Computed values

crystal & theory & remark & density of states at the Fermi level [states/eV per atom] \\
\hline
cubic SrNbO3 & AM05 & doubtful: the k-mesh, or the interpolation on it, may be too coarse & 0.251 \\